Computed values

| formula | space group | theory | remark | energy relative to the composition-weighted average of Cs2KMoBr6 and Cs2KMoCl6 in their Fm-3m forms [meV/atom] |
|---|---|---|---|---|
| Cs2KMoBr4Cl2 | I4/mmm | GGA-PBEsol | doubtful: the cell and its end members may not have kept one structure | 2.065 |
| Cs2KMoBr3Cl3 | Fmm2 | HSE | doubtful: the cell and its end members may not have kept one structure | 2.762 |